A 2D form of aluminium monoselenide (AlSe) in C2/m (2 monolayers) was studied in GLLB-SC, where its hole effective mass mh* harmonically averaged over directions equals 1.315 m0.